First-principles data

In2AlP2As (P3m1) | DFT-LDA | calculated band gap 0.44 eV
Mg<sub>2</sub>SnSiO<sub>6</sub> (Cc) | HSE06@PBE | calculated band gap 4.42 eV
anatase-type ZrO<sub>2</sub>(001) surface, film 10.7 angstroms in thickness | HSE06@PBE | calculated band gap 5.15 eV [experimental value: bulk ZrO2 (phase not stated): band gap 5.7 eV (approximate)]
ZnSnAsP (Cc) | r2SCAN meta-GGA | calculated band gap 0.76 eV
indium gallium phosphide In<sub>2</sub>GaP<sub>3</sub> (Imm2) | HSE06@PBE | calculated band gap 1.67 eV
BiAsN<sub>2</sub>F<sub>2</sub> (C2/c), 2D sheet, 2-layer-thick film | HSE06@PBE | calculated band gap 3.27 eV
HfNbO4 (I4_1/a), (0 0 1) face, 10.4 Å film | DFT (PBE) | calculated band gap 0.00 eV
ZnGeSb<sub>2</sub> (P-4m2), 2D sheet, layer count 1 | rev-vdW-DF2 | calculated band gap 0.00 eV
Cd4Hg2SSe5 (P1) | HSE03 | calculated band gap 0.78 eV
SnSiGe<sub>2</sub> (I-42d) | HSE06@PBE | calculated band gap 0.97 eV
Ge<sub>2</sub>Si(001) surface (Cmcm), 9.9 Å film with H-terminated surfaces | HSE06@PBE | calculated band gap 1.06 eV
platinum germanide PtGe, slab model of the (010) surface, about 7 Å thick, with cobalt in place of the outermost platinum | DFT (PBE) | calculated band gap 0.00 eV
Sc3AlN4 (C2/m), (010) surface, 6.2 Å film | HSEsol | calculated band gap 2.08 eV
Al5PAs4 (I-4), (100) surface, 13.4 Å film | DFT-LDA | calculated band gap 0.38 eV
Ag3W (Fm-3m) | DFT (PBEsol) | calculated band gap 0.00 eV
β-Si<sub>3</sub>N<sub>4</sub> (P6<sub>3</sub>/m) | PBE+D3(BJ) | calculated band gap 4.28 eV [experimental value: Si3N4 (amorphous): band gap 5.0 eV (stoichiometric)]